DFT (r2SCAN) predicts that a neutral Al monovacancy (next to 3 N and 1 P) in Al$_2$In$_2$N$_3$P [Pm] (32-atom simulation cell) has an average outward displacement of the defect's nearest neighbors of 0.216 angstrom and a largest displacement magnitude among host-lattice atoms of 0.742 angstrom.
DFT (r2SCAN) predicts that a K substitutional on Sr in AgPt$_3$Sr$_2$Sb$_4$ [C222] (substituted fraction x = 1/6) has a ΔE$_{sub}$ of 1.6 eV.
hybrid DFT (HSE06) predicts that a neutral Pt monovacancy (site 2 of 5) in Ag$_5$Pt$_7$ [Pmm2] (36-atom simulation cell) has a near-Fermi-level density of states (DOS, window half-width ≈ 0.4 eV) of 0.478 states/eV per atom.
hybrid DFT (HSE06) gives a (001)-oriented Sn$_6$Ru$_4$Ca surface [I-42m] (14.7 Å thick film) (remark: doubtful: it includes the strain energy of another functional's geometry) a surface energy γ of 1.5 J/m^2.
hybrid DFT (HSE06) predicts that a (100)-oriented BeSr$_2$P$_2$ surface [Cmc2$_1$] (5.9 Å thick film) (remark: doubtful: it includes the strain energy of another functional's geometry) has a surface energy γ of 0.8 J/m^2.
DFT (PBEsol) predicts that a (11-20)-oriented CuUGe surface [P-6m2] (4.1 Å thick film) has an E$_{vac}$ − E$_F$ of 4.3 eV.
MEAM (force field) gives Pd$_5$Ti$_2$ [C2/c] (remark: without LO-TO splitting) a maximum zone-center phonon frequency (no LO-TO splitting) of 291 cm-1.
LDA (VWN) predicts that the (100) surface of MgCe2Cu2 [P4/mbm] (3.9 Å film) has a magnetic moment of 0.5 Bohr magnetons per atom.
r2SCAN+SOC gives a (110)-oriented Pd$_2$ScLa surface [P4/mmm] (7.2 Å thick film) an E$_{vac}$ − E$_F$ of 3.0 eV.
DFT (r2SCAN) gives a Cu substitutional on Fe in TlFe$_2$Se$_2$ [I4/mmm] (substituted fraction x = 1/10) a total magnetic moment per cell of 32 Bohr magnetons and a largest on-site spin moment of 3.297 Bohr magnetons.
hybrid DFT (HSE06) gives a neutral In monovacancy (site 2 of 2) in BiIn$_2$SbTe$_4$ [P2/m] (32-atom supercell, elemental reference states) (remark: doubtful: it includes the strain energy of another functional's geometry) a formation energy of 0.2 eV.
hybrid DFT (HSE06) gives a Sn substitutional on In in indium monobismuthide [P-6m2] (substituted fraction x = 1/18) (remark: doubtful) a ΔE$_{sub}$ of 0.1 eV.